At the HSE06 level, Re incorporated on the Al sublattice in Al<sub>7</sub>BN<sub>8</sub> (space group Cm) (an ordered alloy, on the 4b site with 4 N neighbours at a mean 1.90 Å) shows a minimum Re–N interatomic distance in charge state +4 of 1.76 Å, an off-centre displacement of the Re atom at charge +4 of 0.13 Å, a minimum Re–N interatomic distance in charge state +3 of 1.80 Å, an off-centre displacement of the Re atom at charge +3 of 0.14 Å, a minimum Re–N interatomic distance in charge state +2 of 1.83 Å and an off-centre displacement of the Re atom at charge +2 of 0.21 Å.